First-principles data

perovskite-type SrTiO3/BaZrO3 superlattice with (111) interfaces, 1 and 1 cation planes in turn, stress-free, space group I-4, pseudocubic axes a ≤ b ≤ c / PBEsol on r²SCAN+rVV10 geometries (remark: not checked against measurements; its symmetry isn't settled) / average a-axis dynamical effective charge of strontium: 2.56 e / average Born effective charge of Sr along the b axis: 2.56 e / average Born effective charge of Sr along the c axis: 2.61 e / average a-axis dynamical effective charge of barium: 2.71 e / average Born effective charge of Ba along the b axis: 2.71 e / average Born effective charge of Ba along the c axis: 2.76 e
perovskite SrZrO3 with 2 N for O and 1 O vacancy in 8 formula units, lowest arrangement found, stress-free, space group P1, pseudocubic axes a ≤ b ≤ c / PBEsol on r²SCAN+rVV10 geometries (remark: not checked against measurements) / average a-axis dynamical effective charge of strontium: 2.44 e / average Born effective charge of Sr along the b axis: 2.49 e / average Born effective charge of Sr along the c axis: 2.53 e / average a-axis dynamical effective charge of zirconium: 5.67 e / average Born effective charge of Zr along the b axis: 5.33 e / average Born effective charge of Zr along the c axis: 5.84 e